DFT results

With r2SCAN, we obtain for LuGaSe2 (lutetium gallium selenide) (space group R3m) an E_form of -1.32 eV/atom.
Calculations on Sr4As2BrCl (space group P2/m) with r²SCAN+rVV10 yield an E_form of -1.92 eV/atom.